Calculated properties

Task: estimate the r²SCAN+rVV10 result for monoclinic NbCsS4 in C2/c.
Answer: energy separation ΔE to the next valence band 0.03 eV

Q: What does HSE give for cubic Sr4Al6O16S in I-43m?
A: The calculated VBM–CBM gap is 5.71 eV.

Q: What does r²SCAN give for hexagonal Sn3ZnZr5 in P63/mcm?
A: The plasma frequency ωp is 2.68 eV, the root-mean-square Fermi velocity is 3.07 ×10⁵ m/s, the product of electrical resistivity ρ and carrier mean free path λ is 22.6 ×10⁻¹⁶ Ω m², the minimum plasma frequency is 1.86 eV, the maximum plasma frequency is 3.82 eV and the figure of merit ρλ along the optimal transport axis is 11.8 ×10⁻¹⁶ Ω m².

Task: estimate the r²SCAN result for rhombohedral Rh3Sr in R-3m.
Answer: imaginary part of the dielectric constant due to interband transitions at 0.5 eV 145, imaginary part of the dielectric constant due to interband transitions at 0.75 eV 67, imaginary part of the dielectric constant due to interband transitions at 1 eV 53, imaginary part of the dielectric constant due to interband transitions at 1.25 eV 42, imaginary part of the dielectric constant due to interband transitions at 1.5 eV 36 and imaginary part of the dielectric constant due to interband transitions at 2 eV 25